Calculated properties

[optB88-vdW//r2SCAN+rVV10] a-SiO2 (4.1 OH/nm²), reaction O-H* + GaCl3 → O-GaCl2* + HCl, simulation cell cross-section 1.45 nm² (remark: r2SCAN+rVV10 missed its lab check on barriers; one patch of a glass that a learned potential made; the reference surface relaxed to a lower form; the slab has a lower form): ΔE_TS (vs. separated reactants) = -0.45 eV